DFT results

With HSE06, we obtain for Ca2CrO6Ta (I4/m) a computed Eg of 4.0 eV. With r2SCAN+rVV10, we obtain for BiCdSbSr2 (Cmc21) a computed Eg of 0.6 eV. Calculations on NaO8SbV2 (C2/m) with HSE06 yield a computed Eg of 4.2 eV. With HSE06, we obtain for AgAuBr6K (P1) a computed Eg of 1.0 eV.